DFT results

formula & space group & functional & result \\
\hline
LaFeSi2 & R-3m & r2SCAN & imaginary part of the interband dielectric function at 3 eV 9.9; imaginary part of the interband dielectric function at 5 eV 11 \\
hexagonal ordered Sc$_2$Ga$_{0.5}$Al$_{0.5}$N & #187 & r2SCAN & imaginary part of the interband dielectric function at 3 eV 7.8; imaginary part of the interband dielectric function at 5 eV 7.7 \\
tetragonal Sc$_3$Ru$_2$Rh & #123 & r2SCAN & imaginary part of the interband dielectric function at 3 eV 12; imaginary part of the interband dielectric function at 5 eV 13 \\
orthorhombic Cu$_2$Ag$_3$Au$_3$ & #71 & r2SCAN & imaginary part of the interband dielectric function at 3 eV 5.4; imaginary part of the interband dielectric function at 5 eV 4.4 \\
L10 MgIn & - & r2SCAN & imaginary part of the interband dielectric function at 3 eV 6.7; imaginary part of the interband dielectric function at 5 eV 1.2 \\
orthorhombic BaAgIn$_2$Sn & #44 & r2SCAN & imaginary part of the interband dielectric function at 0.5 eV 40; imaginary part of the interband dielectric function at 0.75 eV 28; imaginary part of the interband dielectric function at 1 eV 25; imaginary part of the interband dielectric function at 1.25 eV 22; imaginary part of the interband dielectric function at 1.5 eV 19; imaginary part of the interband dielectric function at 2 eV 25 \\
Sr4RhGa3 & Pmm2 & r2SCAN & imaginary part of the interband dielectric function at 3 eV 7.7; imaginary part of the interband dielectric function at 5 eV 3.9 \\
Na2Ag3Cd & R-3m & r2SCAN & imaginary part of the interband dielectric function at 0.5 eV 112; imaginary part of the interband dielectric function at 0.75 eV 109; imaginary part of the interband dielectric function at 1 eV 47; imaginary part of the interband dielectric function at 1.25 eV 33; imaginary part of the interband dielectric function at 1.5 eV 17; imaginary part of the interband dielectric function at 2 eV 6.1 \\
tetragonal Y$_2$Sc$_2$Si$_2$N & #139 & r2SCAN & imaginary part of the interband dielectric function at 0.5 eV 29; imaginary part of the interband dielectric function at 0.75 eV 20; imaginary part of the interband dielectric function at 1 eV 18; imaginary part of the interband dielectric function at 1.25 eV 14; imaginary part of the interband dielectric function at 1.5 eV 14; imaginary part of the interband dielectric function at 2 eV 17 \\
monoclinic AgInGa$_4$ & #12 & r2SCAN & imaginary part of the interband dielectric function at 0.5 eV 232; imaginary part of the interband dielectric function at 0.75 eV 146; imaginary part of the interband dielectric function at 1 eV 86; imaginary part of the interband dielectric function at 1.25 eV 57; imaginary part of the interband dielectric function at 1.5 eV 41; imaginary part of the interband dielectric function at 2 eV 27 \\
trigonal PdCuAl$_3$ & #156 & r2SCAN & imaginary part of the interband dielectric function at 0.5 eV 24; imaginary part of the interband dielectric function at 0.75 eV 11; imaginary part of the interband dielectric function at 1 eV 11; imaginary part of the interband dielectric function at 1.25 eV 14; imaginary part of the interband dielectric function at 1.5 eV 15; imaginary part of the interband dielectric function at 2 eV 18 \\
monoclinic CaAu$_2$Al$_3$ & #12 & r2SCAN & imaginary part of the interband dielectric function at 3 eV 13; imaginary part of the interband dielectric function at 5 eV 4.8 \\
hexagonal Ta$_4$C$_2$AsP & #187 & r2SCAN & imaginary part of the interband dielectric function at 3 eV 15; imaginary part of the interband dielectric function at 5 eV 11 \\
orthorhombic CaMg$_3$Zn$_4$ & #51 & r2SCAN & imaginary part of the interband dielectric function at 3 eV 5.7; imaginary part of the interband dielectric function at 5 eV 3.1 \\
orthorhombic Er$_2$Ni$_2$Pb & #65 & r2SCAN & imaginary part of the interband dielectric function at 0.5 eV 55; imaginary part of the interband dielectric function at 0.75 eV 42; imaginary part of the interband dielectric function at 1 eV 22; imaginary part of the interband dielectric function at 1.25 eV 21; imaginary part of the interband dielectric function at 1.5 eV 21; imaginary part of the interband dielectric function at 2 eV 15 \\
orthorhombic Mg$_3$RhGa$_2$ & #71 & r2SCAN & imaginary part of the interband dielectric function at 3 eV 15; imaginary part of the interband dielectric function at 5 eV 5.2 \\